Calculated properties

* ZnEt2 adsorbed on hydroxylated monoclinic HfO2(-111), with 2.3 terminal OH, 2.3 bridging OH and 2.3 H2O per nm², coverage 0.76 per nm², intact: r²SCAN+rVV10 net QTAIM charge of the adsorbate -0.03 e, VL shift upon adsorption -0.01 eV
* SiH(NMe2)3 adsorbed on bare cubic TaN(100), distorted, coverage 0.65 per nm², intact: r²SCAN+rVV10 (remark: the thin slab distorts; the surface is metastable, as it has a lower form) net QTAIM charge of the adsorbate 0.06 e, change in work function on adsorption (ΔΦ) -0.63 eV
* CH2CHCH adsorbed on Al/Rh-terminated RhAl(110): rev-vdW-DF2 net atoms-in-molecules (AIM) charge of the adsorbate -0.89 e, adsorption-induced work function change at a coverage of one adsorbate per 1.01 nm² -0.51 eV, harmonic ν_max of the adsorbate 3018 cm-1
* CH2 adsorbate on Ru(0001) precovered with ethylcyclopentadienyl at an areal density of 1.9 nm⁻², 1.59 nm² cell: rev-vdW-DF2 net atoms-in-molecules (AIM) charge of the adsorbate -0.50 e, ΔΦ_ads -0.05 eV, harmonic ν_max of the adsorbate 2935 cm-1
* BC* on Si-terminated t-MoSi2(112): rev-vdW-DF2 net atoms-in-molecules (AIM) charge of the adsorbate -2.18 e, adsorption-induced work function change at a coverage of one adsorbate per 1.24 nm² 0.07 eV, harmonic ν_max of the adsorbate 1218 cm-1
* CCCH2CHO adsorbed on W(110): rev-vdW-DF2 net atoms-in-molecules (AIM) charge of the adsorbate -2.21 e, adsorption-induced work function change at a coverage of one adsorbate per 1.14 nm² -0.45 eV, harmonic ν_max of the adsorbate 3045 cm-1
* atomic F adsorbed on Al-terminated RuAl(100) precovered with 16.7 F per nm², 1.07 nm² cell: rev-vdW-DF2 (remark: the surface itself rearranges; the search may have missed a lower arrangement of the layer) net atoms-in-molecules (AIM) charge of the adsorbate -0.90 e, ΔΦ_ads -0.28 eV, harmonic ν_max of the adsorbate 465 cm-1
* SiI adsorbed on Mo(110) precovered with 16.9 Si per nm², 1.12 nm² cell: rev-vdW-DF2 (remark: the surface itself rearranges) net atoms-in-molecules (AIM) charge of the adsorbate -0.04 e, ΔΦ_ads 0.14 eV, harmonic ν_max of the adsorbate 376 cm-1
* Ir(Me-amd) adsorbed on Ir(111), Me-amd: N,N'-dimethylacetamidinate: rev-vdW-DF2 net atoms-in-molecules (AIM) charge of the adsorbate 0.28 e, adsorption-induced work function change at a coverage of one adsorbate per 1.03 nm² -1.71 eV, harmonic ν_max of the adsorbate 3053 cm-1
* Ni(cyclo[CCHCHCHCH])(CH2CHCH2) adsorbed on Al/Ni-terminated NiAl(110) precovered with 0.6 Ni(Cp) per nm², 1.64 nm² cell: rev-vdW-DF2 net atoms-in-molecules (AIM) charge of the adsorbate -0.98 e, ΔΦ_ads -0.42 eV, harmonic ν_max of the adsorbate 3126 cm-1
* ZnEt2 adsorbed on fluorinated β-Ga2O3(010), with 2.9 terminal F and 8.7 bridging F per nm², coverage 0.73 per nm², intact: r²SCAN+rVV10 (remark: the surface is metastable, as it has a lower form; at best metastable, as a reacted form is lower in r2SCAN+rVV10; a bond of the surface opens) net QTAIM charge of the adsorbate 0.49 e, VL shift upon adsorption -1.06 eV
* CH3COOH adsorbed on clean GaN(10-10), coverage 1.01 per nm², intact: r²SCAN+rVV10 (remark: at best metastable, as a reacted form is lower in r2SCAN+rVV10) net QTAIM charge of the adsorbate -0.36 e, VL shift upon adsorption 0.56 eV
* WCl5 adsorbed on bare TiN(100), coverage 0.86 per nm², intact: r²SCAN+rVV10 net QTAIM charge of the adsorbate -1.29 e, change in work function on adsorption (ΔΦ) 2.15 eV, absolute value of the Hirshfeld magnetic moment on the adsorbate 1.33 μ_B
* NbCl5 adsorbed on bare Ge(100), with buckled dimers (p(2×2)), coverage 0.78 per nm², intact: r²SCAN+rVV10 (remark: partly dissociated, with a bond stretched by over 18%) net QTAIM charge of the adsorbate -0.47 e, VL shift upon adsorption 0.35 eV
* CH3 adsorbed on Si(100)-(2×1), with one OH and one H on each dimer, and every OH on the same side of the row, coverage 0.85 per nm², intact: r²SCAN+rVV10 (remark: a self-trapped state could be lower; the gap nearly closes, so it's sensitive to the cell and method; at best metastable, as a reacted form is lower in r2SCAN+rVV10; a bond of the surface opens; some Bader basins are ill defined) net QTAIM charge of the adsorbate -0.69 e
* NH3 adsorbed on the clean Nb(110) surface, coverage 0.81 per nm², intact: r²SCAN+rVV10 net QTAIM charge of the adsorbate 0.03 e, change in work function on adsorption (ΔΦ) -0.71 eV